Simulation summary

interstitial hydrogen near the interface between SiO$_{2}$ and Si(111), 0.8 Å into the amorphous SiO2 from interface 2, bonded to 1 O at charge +1, bonded to 1 Si at charge -1 / HSE (remark: one site in one model; this method missed its lab check) / transition level above valence band of Si (+1/-1) 0.73 eV / transition level below conduction band of Si (+1/-1) 0.39 eV / transition level above valence band of amorphous SiO2 (+1/-1) 4.37 eV / transition level below conduction band of amorphous SiO2 (+1/-1) 3.10 eV